Simulation summary

formula	symmetry	system	theory	remark	result
4H-carborundum	-	rhodium substitutional on silicon, 4H polytype, charge -2, spin 3/2, on the hexagonal site of Si, about C3v symmetry, nucleus: C with 4 Si at 1.86 to 1.91 Å, 4.77 Å from the atom with the most spin, mean of 9 alike	DD-PBE0 on HSE06 geometries	-	¹³C Fermi contact term a 6.23 MHz; anisotropic ¹³C HFC A_aniso (A∥ = A_iso + 2A_aniso) 0.75 MHz; spin density integrated over the atom's Voronoi cell 0.020 electrons
C (carbon)	Fd-3m	nitrogen substitutional adjacent to an arsenic substitutional, charge +1, spin 1/2, about Cs symmetry, nucleus: C with 4 C at 1.53 to 1.55 Å, 2.34 Å from the atom with the most spin	r2SCAN on HSE06 geometries	in a test radical the isotropic part was over 25% off the all-electron value	¹³C Fermi contact term a 26.6 MHz; anisotropic ¹³C HFC A_aniso (A∥ = A_iso + 2A_aniso) 2.45 MHz